* gaseous ZrFCl, name: chlorofluorozirconium: B2GP-PLYP-D3(BJ)//ωB97X-D3(BJ) (remark: not checked against measurements; spin-contaminated) vertical electron affinity 1.11 eV
* SiMe3(NMe2) adsorbed on GaN(0001), with NH2 on three in four of the top Ga atoms and NH3 on the rest, coverage 0.95 per nm², intact: RPBE-D3//r2SCAN+rVV10 (remark: not checked against measurements; the slab has an unscreened polarization field) adsorption energy (negative if bound) -0.57 eV
* S on Se's site in free-standing monolayer 2H-MoSe2: DFT-HSE06 (remark: not checked against measurements) formation energy when neutral (from α-S and solid Se) -0.30 eV
* O2* dissociation to 2 O* on CO/Rh(111) at a coverage of 6.0 CO/nm², 1.01 nm² cell: rev-vdW-DF2 (remark: not checked against measurements) reaction energy (each species adsorbed separately) -2.31 eV
* oxygen-vacancy–sulfur complex near the interface of an amorphous HfO2 film on amorphous In2O3, 0.6 Å into the amorphous In2O3 from interface 1: DFT-HSE06 (remark: one site in one model; the passivant doesn't stay bonded at the defect) net spin moment (charge state +4) 0.00 μB, length of the S atom's shortest bond, to O (charge state +4) 1.606 Å, intrinsic atomic orbital (IAO) charge of the S atom (charge state +4) 0.85 e
* amorphous HfO2 with 6.7 OH per nm², reaction O-H* + MoO2Cl2 → O-MoOCl2(OH)*, 1.19 nm² cell, gas at 10 Pa: transition-state theory on ωB97M-V//r2SCAN+rVV10 (remark: r2SCAN+rVV10 missed its lab check on sticking probabilities; a higher saddle may lie on the way; one patch of a glass that a learned potential made; with estimated vibrations) log10 of the rate constant of the reaction from the adsorbed state in s⁻¹ (250 °C) 8.7
* beta-silicon nitride [P6_3/m], platinum incorporated on the silicon sublattice, charge -3, spin 1/2, about C1 symmetry: PBEsol on HSE06 geometries net spin on all the N atoms 0.39 electrons, net spin on all the Pt atoms 0.53 electrons, net spin on all the Si atoms 0.08 electrons
* a-SiOCN (11 at.% H, Si40O40N18C10H14 supercell), reaction Si-O + HF → Si-F + H-O of one molecule with one Si-O bond, at one 1.62 Å bond picked as typical, with the attacked Si bonded to 3 O and 1 N, and the leaving O to 2 Si at an angle of 120° to the bond: PBE0-D3(BJ) on r2SCAN+rVV10 geometries (remark: the glass is a bond-switching model) calculated gap of the cell at Γ (before the molecule comes) 6.67 eV, calculated gap of the cell at Γ (with the molecule beside it, before it reacts) 6.66 eV
* clean (0001) surface of ruthenium, C atom (bonded to H and 2 N, and to Ru of the surface) of intact adsorbed imidazole, coverage 0.99 per nm²: RPBE ΔSCF on r2SCAN+rVV10 geometries (remark: its lab check passed, but had no case like this) core-level C 1s binding energy (from the Fermi level, calibrated to one measured line) 285.82 eV
* amorphous SiO2 with 4.1 OH per nm², O atom (in a molecule with no bond to the surface; bonded to H and C; accepting an H bond from O, donating an H bond to O) of intact adsorbed MeOH, coverage 0.69 per nm²: HSE06 ΔSCF on r2SCAN+rVV10 geometries (remark: its lab check passed, but had no case like this; one small patch, and a learned potential made the glass; the surface is metastable, as it has a lower form) core-level O 1s binding energy (from the vacuum level of the adsorbate-free surface, calibrated to one measured line) 538.76 eV, core-level O 1s binding-energy shift (relative to the substrate's own line) 0.59 eV
* Co native oxide surface model: wurtzite CoO(0001), 5.7 OH/nm², all bridging, reaction O-H* + Hf(NEtMe)4 → O-Hf(NEtMe)3* + HNEtMe (Hf(NEtMe)4 = tetrakis(ethylmethylamido)hafnium), 1.40 nm² cell, gas at 10 Pa: transition-state theory on optB88-vdW//r2SCAN+rVV10 (remark: not checked against measurements; this method nearly closes the oxide's gap) Arrhenius activation energy of desorption of the gaseous product (250 °C) 0.61 eV, log10 of the rate constant of desorption of the gaseous product in s⁻¹ (250 °C) 12.9
* an isolated pair of neutral Ga and Se atoms, lowest electronic state found, relative to the separate atoms: scalar-relativistic MP2 (remark: not checked against measurements) interaction energy (1.8 Å apart) -1.378 eV, interaction energy (2 Å apart) -3.054 eV
* F-adsorbed TiN(100) (θ = 1.4 F/nm², initially adsorbate-free surface), 0.71 nm² cell: r2SCAN+rVV10 (remark: from a provisional projection) mean ICOHP of the intact back bonds to N before the modification (surface Ti bonded to 1 F of the added atoms) -3.51 eV, mean ICOHP of the intact back bonds to N after the modification (surface Ti bonded to 1 F of the added atoms) -2.97 eV
* OH- and H-passivated Si(100)-2×1 (one of each per dimer, OH lining one side of the row and H the other), Mo atom (in Cl2MoO2; bonded to 2 O and 2 Cl, and to Si of the surface) of reacted MoO2Cl2 (inserted into a surface Si-Si bond), coverage 0.85 per nm²: r2SCAN+rVV10 (remark: other products may be lower) shortest bond length Mo-O 1.66 Å, longest bond length Mo-O 1.85 Å, shortest bond length Mo-Cl 2.33 Å, longest bond length Mo-Cl 2.35 Å, bond length Mo-Si (to the surface) 2.59 Å, height above the adsorbate-free surface's top heavy atom 0.7 Å
* the aqueous cleavage of the Ge-Si bond of GeH2(OH)-SiH3 (a cluster model of SiGe) by HF2⁻, 3 further explicit waters, etchant at 1 mol/L, direct path with no adduct: PBE0-D3(BJ)/SMD//B3LYP-D4 (remark: this method missed its lab check) Gibbs energy of the reactant complex relative to the separated reactants (25 °C) 21.6 kJ/mol, Gibbs energy of the first transition state relative to the separated reactants (Ge-F forms and Ge-Si breaks, 25 °C) 143.1 kJ/mol, Gibbs energy of the intermediate relative to the separated reactants (with the bond broken and a new group on the center, 25 °C) 137.7 kJ/mol, Gibbs energy of the second transition state relative to the separated reactants (2 H transfers, 25 °C) 138.8 kJ/mol, Gibbs energy of the product complex relative to the separated reactants (25 °C) 8.7 kJ/mol
* monoclinic (P21/c) Hf0.5Zr0.5O2 with S on 3.12% of the anion sites, stress-free, one quasi-random Hf16Zr16O62S2 cell: r2SCAN+rVV10 (remark: not checked against measurements) mean optical permittivity 4.99